Simulation summary

Compound	Space group	Case	Method	Remark	Result
alpha-B	R-3m	at 5 GPa	PET-OMAD-S (machine-learned potential)	without LO-TO splitting	ω_max(Γ) 1173 cm^-1
Pt3In2Cu	P-3m1, No. 164	-	r²SCAN+SOC	-	enthalpy of formation -0.16 eV/atom
In3AlN2SbP	Cm, No. 8	-	r2SCAN meta-GGA	-	v_t (polycrystal) 2.437 km s⁻¹; Debye temperature derived from elastic moduli 296.0 K
Cd6STe5	C222	-	r2SCAN meta-GGA	-	enthalpy of formation -0.59 eV/atom
Pt5Li	P4/mmm, No. 123	-	DFT (PBEsol)	-	elastic constant C33 125.0 GPa; elastic constant C44 76.02 GPa; Poisson's ratio (Voigt–Reuss–Hill average) 0.308; longitudinal sound velocity v_l (polycrystalline) 3.477 km s⁻¹; v_t (polycrystal) 1.831 km s⁻¹; Debye temperature derived from elastic moduli 250.0 K
ordered Mg0.5Zn0.5Se	R3m, No. 160	(0001) in-plane biaxial strain of -1.5%	SOGGA11-X	-	calculated minimum vertical band gap 4.651 eV
LaIn	Imma, No. 74	-	LAK	-	density of states within about 0.2 eV of the Fermi energy 0.430 states/eV per atom; ⟨v_F⟩ 5.313 10⁵ m/s
SnSi2	Imma	-2.25% biaxial strain in the (001) plane, other dimensions held	optB88-vdW	-	density of states within about 0.2 eV of the Fermi energy 0.132 states/eV per atom
Co2Pt2NiAl	P4mm, No. 99	-	EAM (force field)	doubtful: it relaxed to a cell whose proportions differ from the given one's by over 8%	lowest optical phonon frequency at Γ (imaginary shown as negative) 61.40 cm^-1
CaScCuTe3	Cmcm, No. 63	-	PET-OMAD-S (machine-learned potential)	-	lowest optical phonon frequency at Γ (imaginary shown as negative) 44.39 cm^-1
CeZrPd2Sb2	C2/m, No. 12	uniaxial [11-20] strain of +3%, laterally clamped	DFT (PBEsol)	-	total magnetic moment per atom 0.00 μB per atom
InAlGa2Sb4	Amm2, No. 38	-	DD-r²SCANH	-	calculated minimum vertical band gap 0.755 eV
Al6As5Sb	P3m1, No. 156	-	DFT (PBEsol)	-	average volume per atom 23.9 A^3/atom
CaSnF6	P312, No. 149	pressure: 4 GPa	DFT-LDA	-	lowest optical phonon frequency at Γ (imaginary shown as negative) 59.14 cm^-1; mean clamped-ion dielectric constant 2.319; polarization-averaged long-wavelength refractive index 1.523; birefringence (n_e − n_o) 0.026
Cd2SnSiAs4	I-42m, No. 121	-	DFT (PBEsol)	without LO-TO splitting	ω_max(Γ) 384 cm^-1
CNH6F	R3m, No. 160	(0001) in-plane biaxial strain of +0.5%	rVV10	-	elastic strain energy 0.053 meV/atom; mean in-plane normal stress in the tension-positive convention 0.205 GPa